First-principles data

crystal & case & method & remark & result \\
\hline
β-Si$_3$N$_4$(0001) (NH$_2$: 6.0 nm⁻², NH: 6.0 nm⁻²) & band of the N-H stretch of hydrogen-bonded NH bonded to two Si (the lower in wavenumber of 2 such; one mode per cell) at the reacting site after the step N-H* + SiHCl3 → N-SiHCl2* + HCl, simulation cell of 1.5 nm² & GGA-PBEsol & not checked against measurements; the product may have lower forms & I$_{IR}$ per cell (E ⊥ surface) 100 km/mol \\
hydroxylated α-cristobalite SiO$_2$(101) (single silanols, 4.9 OH/nm²) & band of the O-H stretch of hydrogen-bonded OH bonded to Hf and Si (one mode per cell) at the reacting site before the step O-HfBr3* + H2S → O-HfBr2(SH)* + HBr (earlier: HfBr4 binds at O-H and loses Br as HBr), simulation cell of 1.6 nm² & GGA-PBEsol & not checked against measurements & I$_{IR}$ per cell (E ⊥ surface) 5.8 km/mol \\
Si(110) slab with H atoms on the remaining surface sites & band of the Si-H stretch of SiH bonded to Ge and two Si (one mode per cell) at the reacting site after the step B2H6(g) → BH3* + BH3(g) (at two bonded surface atoms (bare Ge and bare Ge)), simulation cell of 1.3 nm² & r2SCAN+rVV10 & not checked against measurements; the product may have lower forms & I$_{IR}$ per cell (E ⊥ surface) 7.3 km/mol \\
(001) facet of monoclinic HfO$_2$ hydroxylated to 7.6 bridging OH sites per nm² & band of the Hf-O stretch of OH bonded to three Hf (one mode per cell) at the reacting site after the step O-H* + HfCl4 → O-HfCl3* + HCl, simulation cell of 1.1 nm² & rev-vdW-DF2 & not checked against measurements; the product may have lower forms; less sure, as it couples to atoms that were held & I$_{IR}$ per cell (E ⊥ surface) 5.4 km/mol \\
AlN(10-10), with one OH on each top Al and one H on each top N & band of the umbrella of CH3 bonded to Si (3 modes per cell) at the reacting site after the step O-H* + SiMe3(NMe2) → O-SiMe3* + HNMe2, 0.9 nm² cell & rev-vdW-DF2 & not checked against measurements; the product may have lower forms & I$_{IR}$ per cell (E ⊥ surface) 19 km/mol \\
bare Si$_{0.75}$Ge$_{0.25}$(001)-2×1 & band of the Si-H stretch of SiH bonded to three Si (one mode per cell) at the reacting site after the step AsH3(g) → AsH2* + H* (at the two atoms of one dimer (bare Si and bare Si)), simulation cell of 2.4 nm² & r2SCAN+rVV10 & not checked against measurements; the product may have lower forms & I$_{IR}$ per cell (E ⊥ surface) 12 km/mol \\
bare Ir(111) & band of the bend of IrH bonded to 9 Ir (the lower in wavenumber of 2 such; one mode per cell) at the reacting site after the step GeH4 → GeH3* + H*, 1.0 nm² cell & rev-vdW-DF2 & not checked against measurements; the product may have lower forms & I$_{IR}$ per cell (E ⊥ surface) 0.0 km/mol \\
bare α-Al2O3(0001) & band of the antisymmetric C-H stretch of CH3 bonded to Si (mixed with the antisymmetric C-H stretch of CH3 bonded to N; 4 modes per cell) at the reacting site after the step SiMe2(NMe2)2 → SiMe2(NMe2)* + NMe2*, 1.4 nm² cell & r2SCAN+rVV10 & not checked against measurements; other bonds also changed, which the equation doesn't show; the product may have lower forms & I$_{IR}$ per cell (E ⊥ surface) 11 km/mol \\
hydroxylated hexagonal La2O3(0001), with 10.0 OH per nm² & band of the bend of OH bonded to Hf and two La (the 4th highest in wavenumber of 4 such; one mode per cell) at the reacting site after the step O-HfCl3* + H2O → O-HfCl2(OH)* + HCl (earlier: HfCl4 binds at O-H and loses Cl as HCl), 1.2 nm² cell & rev-vdW-DF2 & not checked against measurements; one of several forms of this termination; the product may have lower forms; less sure, as it couples to atoms that were held & I$_{IR}$ per cell (E ⊥ surface) 3.7 km/mol \\
bare Ru(0001) & band of the rock of CH3 bonded to C (mixed with the O-C stretch of CH bonded to two C and O; the 2nd highest in wavenumber of 4 such; one mode per cell) at the reacting site after the step AlMe2(OiPr) → AlMe(OiPr)* + Me*, 1.0 nm² cell & rev-vdW-DF2 & not checked against measurements; the product may have lower forms & I$_{IR}$ per cell (E ⊥ surface) 8.6 km/mol \\
bare Mo(110) & band of the C-H stretch of CH bonded to two C and Mo (the higher in wavenumber of 2 such; 2 modes per cell) at the reacting site after the step aniline → NHPh* + H* (aniline dissociates at a bond to H), 1.1 nm² cell & rev-vdW-DF2 & not checked against measurements; the product may have lower forms & I$_{IR}$ per cell (E ⊥ surface) 0.4 km/mol \\
amorphous InGaZnO4 with 6.9 OH per nm² & band of the antisymmetric deformation of SiH3 bonded to O (the lower in wavenumber of 2 such; one mode per cell) at the reacting site before the step O-SiH3* + H2O → O-SiH2(OH)* + H2 (earlier: SiH3(NiPr2) binds at O-H and loses NiPr2 as HNiPr2), 1.2 nm² cell & GGA-PBEsol & not checked against measurements; one small patch, and a learned potential made the glass & I$_{IR}$ per cell (E ⊥ surface) 0.1 km/mol \\
H-terminated Ge(100)-(2×1) (one H per dimer atom) & band of the symmetric C-H stretch of CH3 bonded to N (mixed with the C-H stretch of CH2 bonded to C and N; the higher in wavenumber of 2 such; one mode per cell) at the reacting site after the step Ge-H* + Hf(NEtMe)4 → Ge-Hf(NEtMe)3* + HNEtMe, simulation cell of 1.3 nm² & rev-vdW-DF2 & not checked against measurements; the product may have lower forms & I$_{IR}$ per cell (E ⊥ surface) 0.6 km/mol \\
hydroxylated bixbyite Y2O3(111), with 3.1 bridging OH per nm² & band of the bend of OH bonded to three Y (the higher in wavenumber of 2 such; one mode per cell) at the reacting site after the step O-H* + MoO2Cl2 → O-MoO2Cl* + HCl, 1.9 nm² cell & GGA-PBEsol & not checked against measurements; the product may have lower forms; rough, from few k-points & IR intensity per cell summed over both in-plane directions 89 km/mol \\